Simulation summary

| crystal | space group | system | theory | remark | net spin moment [Bohr magnetons per atom] |
|---|---|---|---|---|---|
| (100)-oriented TbAgTe₂ surface | #113 | 3.5 Å thin film | DFT (r2SCAN) | not the ground state | 1.5 |